First-principles data

- kagome-staircase V₂Mn₃O₈: r2SCAN+U (remark: the magnetic order is undecided) net magnetization 0.38 μ_B/atom
- tetragonal Fe₂Mn₂Zn₄Sm₄Ba₄O₂₁ [P-4m2, No. 115]: r2SCANh (remark: 4f moments left out) net magnetization 0.00 μ_B/atom
- orthorhombic Nb₂MgSi [Pbcm, No. 57]: r2SCAN meta-GGA net magnetization 0.00 μ_B/atom
- trigonal WCu₂Sr₃O₉ [P-3m1, No. 164]: r2SCAN+U net magnetization 0.00 μ_B/atom
- tetragonal MoTi₄N₄ [I4/m, No. 87]: r2SCAN meta-GGA net magnetization 0.00 μ_B/atom
- orthorhombic Gd₂Ca₂O₅ [Cmcm, No. 63]: r2SCAN meta-GGA net magnetization 0.00 μ_B/atom
- hexagonal Al₃AgO₅ [P-62m, No. 189]: r2SCAN meta-GGA net magnetization 0.00 μ_B/atom
- rhombohedral GaSi [R-3m, No. 166]: r2SCAN meta-GGA net magnetization 0.00 μ_B/atom
- hexagonal Be₁₃Mg₃N₁₁ [P6₃/mmc, No. 194]: DFT (PBEsol) net magnetization 0.00 μ_B/atom
- hexagonal RhIn₃Fe₃MnO₁₂ [P6₃/mmc, No. 194]: r2SCAN+U (remark: the magnetic order is undecided) net magnetization 0.00 μ_B/atom
- triclinic TlCd₅O₇H₆F₅ [P1, No. 1]: r2SCAN+rVV10 net magnetization 0.00 μ_B/atom
- rhombohedral Ru₂Mn₃Ba₅O₁₅ [R-3m, No. 166]: r2SCAN+U net magnetization 0.00 μ_B/atom
- SrPtSe2 [P21/c]: r2SCAN meta-GGA net magnetization 0.00 μ_B/atom
- shandite Pb₂Ni₃S₂: r2SCAN meta-GGA net magnetization 0.00 μ_B/atom
- MgZrSe3 [P21/m]: r2SCAN+rVV10 net magnetization 0.00 μ_B/atom
- monoclinic ZnAuTi₂Sb₃ [Cm, No. 8]: r2SCAN+rVV10 net magnetization 0.00 μ_B/atom
- monoclinic Nb₂NiN₄ [P2/c, No. 13]: r2SCAN meta-GGA net magnetization 0.00 μ_B/atom
- triclinic Co₂MgSi₄O₁₀F₂ [P1, No. 1]: r2SCAN+U+rVV10 (remark: the magnetic order is undecided) net magnetization 0.32 μ_B/atom
- monoclinic Mn₃BaS₄ [P2/c, No. 13]: HSE06 hybrid DFT net magnetization 0.00 μ_B/atom
- LuNi7O12 [Im-3]: r2SCAN meta-GGA net magnetization 0.35 μ_B/atom
- tetragonal PtSr₃N₂S₂ [P4/mmm, No. 123]: r2SCAN meta-GGA net magnetization 0.00 μ_B/atom
- LiCo2Ga [I4/mmm]: r2SCAN meta-GGA (remark: the magnetic order is undecided) net magnetization 0.66 μ_B/atom
- Li3Mn4CuP4 [P-42m]: r2SCAN meta-GGA net magnetization 0.00 μ_B/atom
- SrYScO4 [P-62m]: r2SCAN meta-GGA net magnetization 0.00 μ_B/atom